Simulation summary

Crystal & System & Theory & Remark & Result \\
\hline
N in place of one Mo atom 0.7 Å below the Mo(111) surface & N relaxes off the site & rev-vdW-DF2 & - & height of N relative to the top atomic plane of the clean surface 0.20 Å; N off-centering distance 1.51 Å; closest nitrogen–molybdenum contact distance 1.95 Å; partial charge on N from Bader analysis -1.18 e; maximum atomic displacement d_max in the host 0.36 Å \\
subsurface interstitial N under the Si-terminated hexagonal MoSi2(10-11) surface & N areal density 1.4 nm⁻², energetically preferred site in the top 2.15 Å of the solid & rev-vdW-DF2 & - & height of N relative to the top atomic plane of the clean surface -0.75 Å; closest nitrogen–silicon contact distance 1.81 Å; closest nitrogen–molybdenum contact distance 2.13 Å; partial charge on N from Bader analysis -1.82 e \\
N in place of one Si atom 0.5 Å below the Si/Ti-terminated C54-TiSi2(131) surface & axes a < b < c & rev-vdW-DF2 & metastable, as a structure with a displaced host atom lies lower & height of N relative to the top atomic plane of the clean surface -0.89 Å; N off-centering distance 0.43 Å; closest nitrogen–silicon contact distance 1.93 Å; closest nitrogen–titanium contact distance 1.95 Å; partial charge on N from Bader analysis -1.66 e; maximum atomic displacement d_max in the host 0.94 Å \\
subsurface interstitial N under the Ir(100) surface & 1.7 N atoms/nm², most stable site 2.15 to 4.3 Å deep & rev-vdW-DF2 & the real surface reconstructs, unlike this one & height of N relative to the top atomic plane of the clean surface -2.72 Å; closest nitrogen–iridium contact distance 1.92 Å; partial charge on N from Bader analysis -0.82 e \\